r²SCAN predicts that Sn4CSi3 [Amm2] (-0.5% biaxial strain in the (001) plane) has a density of states within about 0.2 eV of the Fermi energy of 0.078 states/eV per atom, an energy difference ΔE with respect to the unstrained lattice of 0.468 meV/atom and an average of the two in-plane principal stresses (tension taken as positive) of -0.577 GPa.
r²SCAN gives rhombohedral BaHfP2 [#166] a density of states within about 0.2 eV of the Fermi energy of 0.127 states/eV per atom, a Voigt–Reuss–Hill shear modulus of 48.65 GPa, a Young's modulus E in the Hill approximation of 120.5 GPa, an elastic tensor component C11 of 131.1 GPa, an elastic tensor component C12 of 36.50 GPa and an elastic tensor component C13 of 51.27 GPa.
HSE06 predicts that trigonal CoNiCuAl2 [#156] (external pressure of 12 GPa) has a density of states within about 0.2 eV of the Fermi energy of 0.338 states/eV per atom.
HISS gives TiZrW2C4 [P2/m] a density of states within about 0.2 eV of the Fermi energy of 0.214 states/eV per atom.
GGA-PBEsol gives tetragonal PbCd4S3Se2 [#107] a density of states within about 0.2 eV of the Fermi energy of 0.117 states/eV per atom.
HSE06 gives orthorhombic Ti3MoSi4 [#47] a density of states within about 0.2 eV of the Fermi energy of 0.345 states/eV per atom.
LAK gives trigonal HfNbCGe [#164] a density of states within about 0.2 eV of the Fermi energy of 0.356 states/eV per atom.
LDA predicts that orthorhombic CeNiAl2 [#63] has a density of states within about 0.2 eV of the Fermi energy of 2.043 states/eV per atom, a near-EF spin polarization of 59.38 % and a largest local spin magnetic moment μ_spin of 0.422 Bohr magnetons.
r²SCAN gives tetragonal Nb4In3 [#139] (cell parameters taken from Nb4Al3) a density of states within about 0.2 eV of the Fermi energy of 0.629 states/eV per atom.
GGA-PBEsol predicts that SnSi8C [R3m] has a density of states within about 0.2 eV of the Fermi energy of 0.108 states/eV per atom.
optB86b-vdW gives rhombohedral GaBSb2 [#160] (cell parameters taken from InBSb2) a density of states within about 0.2 eV of the Fermi energy of 0.115 states/eV per atom.
HSE06 predicts that tetragonal Al2GaSb2As [#107] has a density of states within about 0.2 eV of the Fermi energy of 0.431 states/eV per atom.
PBEsol+SOC predicts that tetragonal LiCa2RuO6 [#87] has a density of states within about 0.2 eV of the Fermi energy of 0.449 states/eV per atom, a largest local spin magnetic moment μ_spin of 0.445 Bohr magnetons and a largest absolute orbital contribution to an atom's magnetic moment of 0.076 Bohr magnetons.
rSCAN predicts that trigonal Hf2Zr3N4 [#164] (external pressure of 12 GPa) (remark: doubtful) has a density of states within about 0.2 eV of the Fermi energy of 0.374 states/eV per atom.
r²SCAN gives trigonal Mg6Ir2Ag [#164] a density of states within about 0.2 eV of the Fermi energy of 0.405 states/eV per atom.
GGA-PBEsol gives trigonal AlRu2MoN4 [#156] a density of states within about 0.2 eV of the Fermi energy of 0.405 states/eV per atom.